| Formula | System | Functional | Remark | Result |
|---|---|---|---|---|
| clean Mo(110) surface | HfCl4 adsorbed on a full inhibitor layer of aniline (bound by aniline → C6H6N* + ½ H2; 2.6 per nm²), lateral cell area: 1.54 nm² | r2SCAN+rVV10 | - | shortest Cl–H distance between the molecule and an inhibitor (Cl in the molecule, H in the inhibitor) 2.39 Å; shortest Hf–C distance between the molecule and an inhibitor (Hf in the molecule, C in the inhibitor) 2.61 Å; z-position of the precursor Hf relative to the top heavy atom of the undisturbed layer 2.6 Å; net charge of the adsorbed molecule by Bader charge analysis -0.13 e |
| amorphous HfO2 with 6.7 OH per nm² | dichlorobis(cyclopentadienyl)hafnium adsorbed on a full inhibitor layer of acetylacetone (enol) (bound by Hacac + OH* → C5H7O2* + H2O; 3.3 per nm²), less one molecule per cell,, 1.19 nm² cell | r2SCAN+rVV10 | one patch of a glass that a learned potential made | shortest Cl–H distance between the molecule and an inhibitor (Cl in the molecule, H in the inhibitor) 2.79 Å; z-position of the precursor Hf relative to the top heavy atom of the undisturbed layer 2.2 Å; net charge of the adsorbed molecule by Bader charge analysis 0.00 e |